| formula | symmetry | functional | remark | highest zone-center phonon [cm⁻¹] |
|---|---|---|---|---|
| Sn2Pb5Si | Pmm2 | PET-OMat-S (machine-learned potential) | without LO-TO splitting | 270 |
| Zr₇TaSi₈ | Cm | PET-OMAD-S (machine-learned potential) | without LO-TO splitting | 416 |
| ordered PbHgS₀.₅Se₁.₅ | Cm | MACE-MPA-0 (machine-learned potential) | doubtful: it relaxed to a cell whose proportions differ from the given one's by over 8%; without LO-TO splitting | 219 |
| W₆PtCu | P4/mmm | EAM (force field) | without LO-TO splitting | 179 |
| Zn₂CdS₃ | Cmc2₁ | r²SCAN | without LO-TO splitting | 328 |
| IrCu₄Ag | P3m1 | PBEsol | without LO-TO splitting | 252 |
| AlAgF₆ | R3̄ | SevenNet-0 (machine-learned potential) | without LO-TO splitting | 566 |
| Ba₅Mg₆ | P6̄m2 | HSE06 | without LO-TO splitting | 231 |
| MgNbOsAl | F4̄3m | LDA | without LO-TO splitting | 367 |
| ordered Sn₀.₅Ge₀.₅C₅ | P3m1 | PBEsol | without LO-TO splitting | 1250 |
| CuAlSiO₄ | I4̄ | r²SCAN | without LO-TO splitting | 953 |
| ZnSnN2 | R3m | PET-MAD-S 1.6 (machine-learned potential) | without LO-TO splitting | 658 |
| Pt5Al7 | Amm2 | MACE-MPA-0 (machine-learned potential) | without LO-TO splitting | 323 |
| CsErO₂ | R3̄m | PBEsol | without LO-TO splitting | 455 |
| EuCu2Ga2 | P4/nmm | PBEsol | without LO-TO splitting | 223 |
| MoAu₃ | R3̄m | PBEsol | without LO-TO splitting | 201 |